Simulation summary

Within r2SCAN, KTiTaO5 (Pnma) is found to have a magnetic moment of 0.00 μB per atom. Within r2SCAN+rVV10, hexagonal W₄Mo₃Te₆S₈ (P-6) (temperature: 300) is found to have a share of the heat-carrying phonons' scattering that is by four-phonon collisions at 300 K by the Boltzmann equation in r2SCAN of 6.4 % and a free path beyond which half of the heat is carried at 300 K by the Boltzmann equation in r2SCAN of 215.0 nm. a tetragonal BeB₂S₄(103) slab (I-4) was studied in r2SCAN (remark: may be polar), where its surface energy equals 0.55 J/m². Within r2SCAN+U, monoclinic Ga₂V₄O₁₃ (C2/m) is found to have a bulk modulus of 142 GPa. Within r2SCAN+rVV10, hexagonal LiGa₃SnP₄ (P6₃mc) is found to have a lattice thermal conductivity along a at 300 K by the Boltzmann equation in r2SCAN of 21.14 W/(m K), a lattice thermal conductivity along b at 300 K by the Boltzmann equation in r2SCAN of 21.14 W/(m K), a lattice thermal conductivity along c at 300 K by the Boltzmann equation in r2SCAN of 5.41 W/(m K), a free path beyond which half of the heat is carried at 300 K by the Boltzmann equation in r2SCAN of 103.0 nm, a mean lattice thermal conductivity with one isotope of each element at 300 K by the Boltzmann equation in r2SCAN of 16.80 W/(m K) and a share of the heat-carrying phonons' scattering that is by four-phonon collisions at 300 K by the Boltzmann equation in r2SCAN of 9.2 %. a beta-Ta₃Ge(110) slab was studied in PBEsol, where its surface energy equals 2.17 J/m². Within r2SCAN, harmonic, tetragonal La₂SnTe (P4/mmm) is found to have a lowest optical phonon at Γ (negative if imaginary) by r2SCAN of 59 cm⁻¹, a highest phonon at Γ without the LO shift by r2SCAN of 139 cm⁻¹, a lowest phonon among the waves that double the cell (negative if imaginary) by r2SCAN of 38 cm⁻¹, a most imaginary phonon (negative, or 0 if there is none) by r2SCAN of 0 cm⁻¹, a top of the phonon spectrum by r2SCAN of 142 cm⁻¹ and a mean phonon frequency by r2SCAN of 101 cm⁻¹. A Va_O× center in boric oxide-II was studied in r2SCAN with the RPA's correction, where its energy of a vacancy of the most electronegative element with the RPA's correction equals 6.26 eV. Within linear response in r2SCAN, monoclinic HfZr₅N₅ (C2/m) is found to have an electron-phonon coupling λ of 0.61. NiZrS2 (P3m1) was studied in r2SCAN+rVV10, where its magnetic moment equals 0.00 μB per atom. Within r2SCAN+U, tetragonal ZnNiO₂ (P4/mmm) (temperature: 300, grain: 20) is found to have a share of the heat-carrying phonons' scattering that is by four-phonon collisions at 300 K by the Boltzmann equation in r2SCAN+U of 12.0 % and a free path beyond which half of the heat is carried at 300 K by the Boltzmann equation in r2SCAN+U of 215.7 nm. Within r2SCAN, monoclinic Tl₂Ag₂TeS (P2₁/m) is found to have a formation energy of -0.26 eV per atom.